HSE06 predicts that DyAu2Al2 (P4/nmm) has a calculated electronic band gap of 0.00 eV. HISS gives TlCrOsO6(11-20) surface (P312) (7.6 Å thick) a calculated electronic band gap of 0.88 eV. HISS predicts that Mn2AuN(11-20) surface (R-3m) (5.7 Å thick) has a calculated electronic band gap of 0.00 eV. rev-vdW-DF2 gives SnIn2Te4 (C2/m) a calculated electronic band gap of 0.00 eV. HSE06 predicts that the (001) surface of Rb2TlBr3 (Immm) (7.2 Å film) has a calculated electronic band gap of 4.21 eV. HSE06 predicts that ordered Cd0.75Hg0.25S0.5Se0.5 (R3m) has a calculated electronic band gap of 1.11 eV. r²SCAN+SOC gives BaPbSr2Hf2S8 (Amm2) a calculated electronic band gap of 1.15 eV. rVV10 gives a sheet of Zr3NbS8 (R-3m) (2 layers) a calculated electronic band gap of 0.00 eV.